First-principles data

compound & symmetry & case & lab value & method & remark & result \\
\hline
Ag3Cu3Sn2 & Pmm2 & - & - & MACE-MPA-0 (machine-learned potential) & - & shear modulus (VRH average) 20.84 GPa; modulus of elasticity (Hill average) 57.40 GPa \\
rhombohedral Cs$_4$MgAs$_2$Cl$_{12}$ & R-3m & +0.5% biaxial strain in the (10-10) plane & - & PBEsol & doubtful & effective mass of electrons 0.54 m_0 \\
tetragonal SrCaZr$_2$O$_6$ & P4/mmm & - & - & LAK & - & cell volume per atom 14.4 Å3/atom \\
Pd2GeSi & Pmc21 & - & - & SCAN & doubtful: it includes the strain energy of another functional's geometry & formation energy -0.55 eV per atom \\
cubic Sr$_2$NbInO$_6$ & Fm-3m & at 3 GPa & - & PBE & - & a 8.196 Å; mass density 5.779 g/cc; average nearest-neighbor distance 2.173 Å; minimum first-shell distance around O 1.973 Å; maximum distance from O to its first-shell neighbors 2.125 Å; volumetric strain -1.954 % \\
Hf3Ni & P63/mmc & at 5 GPa & - & optB88-vdW & - & electronic density of states near the Fermi level (within about 0.2 eV) 1.055 states/eV per atom \\
C2Si3 & C2/m & - & - & r²SCAN & - & average nearest-neighbor distance at the 4-coordinate C site 1.814 Å \\
cubic LaAlO3 & Pm-3m & +2% uniaxial strain along [110] & unstrained LaAlO3 (amorphous): band gap = 5.6 eV & PBE+D4 & - & calculated E$_{gap}$ 3.06 eV \\